Ba1 Ga2 Nb2 O12 Sr3 in #129; r2SCAN; crystallographic density Dx: 6.10 g/cm3; E_coh: 5.97 eV atom⁻¹
Al2 Te3 in #169; r2SCAN; crystallographic density Dx: 4.48 g/cm3; signed distance to the hull of all other phases (positive above): 48 meV atom⁻¹; E_coh: 3.31 eV atom⁻¹; vs observed: Al2 Te3 (hexagonal): density 4.5 g/cm³ (298 K); Al2 Te3 (phase not stated): cohesive energy 3.36 eV per atom (heats of formation)
Ni1 P2 S6 Zn1 in #10; r2SCAN+rVV10; crystallographic density Dx: 3.28 g/cm3; signed distance to the hull of all other phases (positive above): 4 meV atom⁻¹; E_coh: 3.69 eV atom⁻¹
In1 Te3 W3 in #176; r2SCAN+rVV10; crystallographic density Dx: 9.70 g/cm3; signed distance to the hull of all other phases (positive above): 106 meV atom⁻¹; E_coh: 5.13 eV atom⁻¹; density of states at the Fermi level: 0.06 per eV per atom
C2 La1 Ru2 in #70; r2SCAN; crystallographic density Dx: 8.59 g/cm3; signed distance to the hull of all other phases (positive above): 39 meV atom⁻¹; E_coh: 6.54 eV atom⁻¹; density of states at the Fermi level: 0.51 per eV per atom
Cr1 N33 O15 Zr31 in #1; r2SCAN; crystallographic density Dx: 5.73 g/cm3; signed distance to the hull of all other phases (positive above): 33 meV atom⁻¹
PrAlO3 in P21/c, no spin; r2SCAN; crystallographic density Dx: 5.30 g/cm3
O20 Sr5 Ta6 in #2; r2SCAN+rVV10; crystallographic density Dx: 7.18 g/cm3; signed distance to the hull of all other phases (positive above): 14 meV atom⁻¹; E_coh: 7.12 eV atom⁻¹
Ba4 La1 S16 Sb1 Sr12 in #2; r2SCAN+rVV10; crystallographic density Dx: 3.99 g/cm3; signed distance to the hull of all other phases (positive above): 34 meV atom⁻¹; E_coh: 4.99 eV atom⁻¹
Bi2 Pb1 S4 in #166; r2SCAN; crystallographic density Dx: 6.60 g/cm3; signed distance to the hull of all other phases (positive above): 21 meV atom⁻¹; E_coh: 3.22 eV atom⁻¹; vs observed: Bi2 Pb1 S4 (galenobismutite, Pnma): density 7.04 g/cm³
LiGdHg6Cd4Te4Se8 in P1; r2SCAN+rVV10; crystallographic density Dx: 6.67 g/cm3; signed distance to the hull of all other phases (positive above): 103 meV atom⁻¹; E_coh: 2.51 eV atom⁻¹
Ni1 Pt1 V1 in #63; r2SCAN; crystallographic density Dx: 12.99 g/cm3; signed distance to the hull of all other phases (positive above): 89 meV atom⁻¹; E_coh: 5.39 eV atom⁻¹; density of states at the Fermi level: 0.64 per eV per atom
HfZr4C4 in I4/m; r2SCAN; crystallographic density Dx: 7.54 g/cm3; signed distance to the hull of all other phases (positive above): 37 meV atom⁻¹; E_coh: 7.56 eV atom⁻¹; density of states at the Fermi level: 0.24 per eV per atom
As1 Cd1 Ga1 S2 Zn1 in #156; r2SCAN; crystallographic density Dx: 4.74 g/cm3; signed distance to the hull of all other phases (positive above): 44 meV atom⁻¹; E_coh: 3.06 eV atom⁻¹
Ni6 Sb1 Sn1 in #123; r2SCAN; crystallographic density Dx: 9.76 g/cm3; signed distance to the hull of all other phases (positive above): 64 meV atom⁻¹; E_coh: 4.26 eV atom⁻¹; density of states at the Fermi level: 0.66 per eV per atom
Mg(BF4)F in C2/c; r2SCAN+rVV10; crystallographic density Dx: 2.75 g/cm3; signed distance to the hull of all other phases (positive above): 17 meV atom⁻¹; E_coh: 5.21 eV atom⁻¹